Calculated properties

According to BEEF-vdW on rescaled rev-vdW-DF2 geometries, W in place of one Ni atom 0.5 Å below the Ni/Si-terminated NiSi(111) surface (axes b < a < c) (remark: the same calculation in rev-vdW-DF2 missed its lab check on pure metals) has a substitution energy (W taken from solid W, Ni returned to ferromagnetic solid Ni) of 2.21 eV and a segregation energy (from the like site 4.0 Å deep, negative if this site is favored) of 0.41 eV.

According to BEEF-vdW on rescaled rev-vdW-DF2 geometries, Br in place of one Pt atom 2.3 Å below the Pt(111) surface (remark: the same calculation in rev-vdW-DF2 missed its lab check on pure metals) has a substitution energy (Br taken from gaseous HBr minus ½ H2, Pt returned to solid Pt) of 2.72 eV and a segregation energy (from the like site 4.6 Å deep, negative if this site is favored) of -0.28 eV.

At the RPBE on rescaled rev-vdW-DF2 geometries level, stepped Ir(211) with one Ir atom at a depth of 4.6 Å replaced by Hf (remark: the same calculation in rev-vdW-DF2 missed its lab check on pure metals) shows a substitution energy (Hf taken from solid Hf, Ir returned to solid Ir) of -2.14 eV.

At the rev-vdW-DF2 level, a single Ge-for-Rh substitution 0.2 Å under the mixed Al–Rh termination of RhAl(110) (remark: this method missed its lab check on pure metals) shows a substitution energy (Ge taken from solid Ge, Rh returned to solid Rh) of 1.41 eV and a segregation energy (from the like site 4.3 Å deep, negative if this site is favored) of -2.24 eV.

According to rev-vdW-DF2, one nitrogen atom incorporated on the molybdenum sublattice of tetragonal MoSi2 at 5.0 Å below the silicon-terminated (112) face (nitrogen relaxes away from the ideal site) (remark: this method missed its lab check on pure metals) has a substitution energy (N taken from gaseous NH3 minus 3/2 H2, Mo returned to solid Mo) of 4.78 eV.

At the RPBE on rescaled rev-vdW-DF2 geometries level, O in place of one Al atom 2.3 Å below the Al-terminated θ-CuAl2(001) surface (O relaxes off the site) (remark: the same calculation in rev-vdW-DF2 missed its lab check on pure metals; metastable, as the impurity lies lower away from the site) shows a substitution energy (O taken from gaseous H2O minus H2, Al returned to solid Al) of 0.01 eV and a segregation energy (from the like site 4.7 Å deep, negative if this site is favored) of 0.13 eV.

At the r2SCAN+rVV10 on rescaled rev-vdW-DF2 geometries level, substitutional Pt on one Al site 5.4 Å below the Al-terminated Al3Ti(110) surface (remark: the same calculation in rev-vdW-DF2 missed its lab check on pure metals) shows a substitution energy (Pt taken from solid Pt, Al returned to solid Al) of -0.83 eV.

At the BEEF-vdW on rescaled rev-vdW-DF2 geometries level, substitutional In at a top-layer Si site of the Si-terminated TaSi2(10-12) surface (remark: the same calculation in rev-vdW-DF2 missed its lab check on pure metals) shows a substitution energy (In taken from gaseous InH3 minus 3/2 H2, Si returned to solid Si) of -1.51 eV and a segregation energy (from the like site 4.2 Å deep, negative if this site is favored) of -1.70 eV.

According to BEEF-vdW on rescaled rev-vdW-DF2 geometries, Ni-terminated δ-Ni2Si(100) with O substituted for one Si atom 0.6 Å below the surface (lattice parameters b < a < c) (remark: the same calculation in rev-vdW-DF2 missed its lab check on pure metals; the clean slab may be magnetic) has a substitution energy (O taken from gaseous H2O minus H2, Si returned to solid Si) of 2.20 eV.

At the rev-vdW-DF2 level, Cu in place of one Rh atom 3.7 Å below the Rh(100) surface (remark: this method missed its lab check on pure metals) shows a substitution energy (Cu taken from solid Cu, Rh returned to solid Rh) of 0.41 eV.

According to RPBE on r2SCAN geometries, Cu substituting for Ti in amorphous TiB2 (unweighted average over sites) (remark: not checked against measurements; a learned potential made the glass) has a substitution energy (against bulk Cu and bulk Ti) of 2.35 eV.

According to RPBE on rescaled rev-vdW-DF2 geometries, stepped Ru(10-15) with one Ru atom at a depth of 0.8 Å replaced by Zn (remark: the same calculation in rev-vdW-DF2 missed its lab check on pure metals) has a substitution energy (Zn taken from solid Zn, Ru returned to solid Ru) of -0.59 eV and a segregation energy (from the like site 3.9 Å deep, negative if this site is favored) of -0.98 eV.